r²SCAN + spin-orbit coupling gives electrons in La2Zr2O7 (space group C2/m) a maximum PF/τ at 300 K of 3.0 ×10¹⁰ W/(m K² s), a maximum PF/τ at 600 K of 8.2 ×10¹⁰ W/(m K² s) and a maximum PF/τ at 900 K of 14 ×10¹⁰ W/(m K² s).